Computed values

* NaCd2InSe2S2 [Fmm2]: PBEsol ΔE$_f$ -0.70 eV per atom
* Cs$_3$FI$_2$ [P$\bar{3}$m1]: rSCAN (remark: doubtful: it includes the strain energy of another functional's geometry) ΔE$_f$ -2.10 eV per atom
* Ba$_2$SrWO$_6$ [Fm$\bar{3}$m]: r2SCAN ΔE$_f$ -2.97 eV per atom
* Ni$_3$SeO$_5$ [R3]: r²SCAN+rVV10 ΔE$_f$ -0.66 eV per atom
* Ti$_4$AlC$_2$As [P$\bar{6}$m2]: MACE-MPA-0 (machine-learned potential) ΔE$_f$ -0.83 eV per atom
* YScSn [P4/nmm]: PBEsol ΔE$_f$ -0.71 eV per atom
* Ba$_2$Ru$_2$RhAuB$_4$ [C222]: PET-OMat-S (machine-learned potential) ΔE$_f$ -0.24 eV per atom
* AuTi3N2 [P63/mmc, #194]: MS2 (remark: doubtful: it includes the strain energy of another functional's geometry) ΔE$_f$ -1.39 eV per atom
* Ti$_4$MoPd$_3$ [P4/mmm]: PBEsol ΔE$_f$ -0.46 eV per atom
* Li$_2$RuIn [F$\bar{4}$3m]: BEEF-vdW ΔE$_f$ -0.02 eV per atom
* Sc$_3$Ir$_3$Rh$_3$Al$_2$Ga [Imm2]: PBEsol ΔE$_f$ -0.99 eV per atom
* Cd4ZnSTe4 [R3m]: SCAN+rVV10 (remark: doubtful: it includes the strain energy of another functional's geometry) ΔE$_f$ -0.47 eV per atom
* GeSb$_2$STe$_3$ [R3m]: rev-vdW-DF2 ΔE$_f$ -0.22 eV per atom
* InAl$_2$P$_3$ [Pmn2$_1$]: PET-OMAD-S (machine-learned potential) ΔE$_f$ -0.44 eV per atom
* ZnVGe [P4/nmm]: BLYP ΔE$_f$ -0.06 eV per atom
* Mg$_3$Y$_2$Hf [P4/mmm]: r2SCAN ΔE$_f$ 0.01 eV per atom